Calculated properties

Crystal; Symmetry; System; Functional; Remark; Result
thortveitite-type Sc2Ge2O7; -; Re-for-Ge substitution (Re_Ge), site fraction 1/6; optB88-vdW; -; "total spin moment per cell 1 μ_B; highest spin magnetic moment among all atomic sites 0.698 μ_B"
Al5P2As2Sb; Cm, monoclinic; (010) face, 8.0 Å thick film; WC; doubtful: it includes the strain energy of another functional's geometry; surface energy per unit area 0.81 J/m2
NbO; Pm-3m, cubic; -; HSE06; -; mean density of states in a window of roughly ±0.4 eV centred on EF 0.257 states/eV per atom
Ti3VSi8; C2, monoclinic; Bi-for-Si substitution (Bi_Si) (site 5 of 6), site fraction 1/24; r2SCAN; -; substitutional energy 3.34 eV
TiFe2Co5; I4/mmm; -; optPBE-vdW; doubtful; net magnetic moment μ 1.39 μB per atom
Rb2MgFeH6; P-3m1; -; HSE06; -; B0 23 GPa
In2Ga3As2Sb3; Imm2, orthorhombic; (100) face, 6.5 Å thick film; HSE06; -; theoretical band-gap energy 0.42 eV
BaMgAsH; P4/nmm; -; LDA; -; heat of formation -0.89 eV per atom
AgZnIn; P3m1, trigonal; -; r2SCAN; -; "length of lattice vector a 3.151 Å; lattice parameter c 6.653 Å"
YBr3; R-3; sheet, 2 layers; r2SCAN+D3(BJ); -; E_vac − E_CBM 3.34 eV
Sc3MnCu2Pb3; Amm2, orthorhombic; -; PBEsol; -; volume per atom 19.8 Å³ per atom
Ag2Cu3Al8; Cmmm, orthorhombic; neutral missing Al atom (v_Al) (11-fold site), 26-atom simulation cell; r2SCAN; -; "avg. 1NN radial relaxation around the defect (+ outward, − inward) -0.248 Å; maximum atomic displacement in the host lattice 2.309 Å"
HfCoAl; P31m, trigonal; Ru-for-Co substitution (Ru_Co) (9-fold site), site fraction 1/9; MACE-MPA-0 (machine-learned potential); -; substitutional energy -0.13 eV
MnGeCl4; C2/m, monoclinic; -; r2SCAN+rVV10; -; highest spin magnetic moment among all atomic sites 4.564 μ_B
Ge5Si3C2; Imm2; (010) surface, 3.6 Å film; PET-OMAD-S (machine-learned potential); -; surface energy per unit area 0.82 J/m2
Ca2MnSbO6; C2/m, monoclinic; neutral Ca-on-Sb antisite defect (Ca_Sb), 40-atom simulation cell; HSE06; "not the ground state; doubtful"; theoretical maximum gap around the Fermi energy 0.980 eV